silicon-doped AlP (F-43m) with a dopant concentration of 3.8×10²⁰ atoms/cm³ (1.56% of the phosphorus replaced), periodic array of neutral dopants, at the undoped r2SCAN lattice, a competing form, site symmetry 3m
functional: r²SCAN
remark: not checked against measurements
energy referenced to the most stable defect geometry with local symmetry -43m: -0.02 eV
mean radius R_1 of the first coordination shell of Si: 2.443 Å
minimum nearest-neighbour distance of Si: 2.407 Å
largest first-shell Si–neighbor separation: 2.551 Å
Si offset from the regular lattice position: 0.09 Å
magnetic moment per impurity atom: 1 μ_B